First-principles data

| formula | symmetry | system | method | conduction band minimum below the vacuum level [eV] |
|---|---|---|---|---|
| Ruddlesden–Popper NaLaTiO4 | - | (100)-oriented surface, 5.6 Å thin film | HSE12s | 1.34 |
| barium osmium hydride Ba2OsH6 | Fm-3m, No. 225 | (111)-oriented surface, 13.8 Å thin film | PBEsol | 0.94 |